First-principles data

Task: estimate the r2SCAN meta-GGA result for the (001) surface of sodium lithium germanide NaLi3Ge2 in Pnma (outermost layer a half layer of Na, subsurface Li).
Answer: electron work function 2.70 eV

Q: What does r2SCAN meta-GGA give for the (100) surface of Ca2Au in Pnma (ending in Ca over Ca)?
A: The electron work function is 2.75 eV.

Task: estimate the r2SCAN+rVV10 result for the (110) surface of Hg3TeSe2 in Cc (outermost layer Hg, subsurface Se and Hg).
Answer: electron work function 4.31 eV

Task: estimate the r2SCAN+rVV10 result for the (10-1) surface of indium telluride InTe5 in Cm (outermost layer a half layer of Te, subsurface Te and 2 Te).
Answer: electron work function 4.87 eV

Task: estimate the r2SCAN meta-GGA result for the (010) surface of intermetallic Ca2PdPtZn in Imm2 (outermost layer Ca, subsurface PdPtZn).
Answer: electron work function 2.32 eV

Task: estimate the r2SCAN meta-GGA result for the (310) surface of Mg2VRh5B2 in P4/mbm (ending in V2Rh2B2 over Mg).
Answer: electron work function 4.56 eV

Task: estimate the r2SCAN meta-GGA result for the (0001) surface of intermetallic LaY2Cu2Al7 in R-3m (outermost layer 3 Al, subsurface Y).
Answer: electron work function 4.43 eV

Task: estimate the r2SCAN meta-GGA result for the (100) surface of YRhGa in Pnma (ending in Y over Ga).
Answer: electron work function 2.80 eV

Q: What does r2SCAN meta-GGA give for the (10-11) surface of strontium calcium rhodium oxide Sr3CaRhO6 in R-3c (outermost layer O, subsurface SrCa)?
A: The electron work function is 2.94 eV.

Task: estimate the r2SCAN meta-GGA result for the (11-1) surface of quadruple perovskite BiMn7O12 in Cm (outermost layer 2 O, subsurface O and 3 Mn).
Answer: electron work function 5.00 eV

Task: estimate the r2SCAN meta-GGA result for the (20-1) surface of vanadium telluride V5Te4 in C2/m (outermost layer Te, subsurface V).
Answer: electron work function 4.11 eV

Task: estimate the r2SCAN meta-GGA result for the (101) surface of LaMnIrGe2 in I-4m2 (ending in La over Ir).
Answer: electron work function 2.29 eV

Q: What does r2SCAN meta-GGA give for the (11-1) surface of Fe6Ga5 in C2/m (ending in half a plane of Ga over Fe, Fe, Fe, Fe, 2 Ga, Fe, 2 Ga, Fe, Fe, Fe, Fe, 2 Ga and Fe)?
A: The electron work function is 4.40 eV.

Task: estimate the r2SCAN meta-GGA result for the (111) surface of intermetallic HoIr2 in Fd-3m (outermost layer Ir, subsurface Ho).
Answer: electron work function 3.48 eV

Task: estimate the r2SCAN meta-GGA result for the (001) surface of hafnium aluminum germanide Hf2AlGe3 in Amm2 (outermost layer Ge, subsurface Hf).
Answer: electron work function 4.16 eV

Q: What does r2SCAN meta-GGA give for the (101) surface of intermetallic LaMg4Co in Pmma (outermost layer a half layer of Mg, subsurface La)?
A: The electron work function is 3.13 eV.

Q: What does r2SCAN meta-GGA give for the (110) surface of Ta5B2P in I4/mcm (outermost layer a half layer of Ta, subsurface Ta2P2)?
A: The electron work function is 3.71 eV.

Q: What does r2SCAN meta-GGA give for the (100) surface of hafnium tantalum carbide Hf2Ta2C3 in C2/m (outermost layer Hf, subsurface Ta)?
A: The electron work function is 4.75 eV.

Q: What does r2SCAN+rVV10 give for the (110) surface of calcium lanthanum antimonide CaLaSb4 in Cmmm (outermost layer LaSb2, subsurface CaSb2)?
A: The electron work function is 3.55 eV.

Q: What does r2SCAN meta-GGA give for the (111) surface of B2 ScPt in Pm-3m (ending in Sc over Pt)?
A: The electron work function is 2.66 eV.

Task: estimate the r2SCAN meta-GGA result for the (101) surface of HfV2 in I4122 (ending in 3 V over Hf).
Answer: electron work function 4.29 eV

Q: What does r2SCAN meta-GGA give for the (010) surface of Sc6SiTe5 in C2/m (ending in Te over Te and 2 Sc)?
A: The electron work function is 3.36 eV.

Task: estimate the r2SCAN meta-GGA result for the (10-11) surface of hexagonal-diamond germanium in P63/mmc (outermost layer Ge, subsurface Ge).
Answer: electron work function 4.92 eV
In experiments on Ge (diamond, Fd-3m), the work function is 4.8 eV.

Q: What does r2SCAN meta-GGA give for the (101) surface of intermetallic YZn3 in Pnma (outermost layer YZn, subsurface Zn)?
A: The electron work function is 3.60 eV.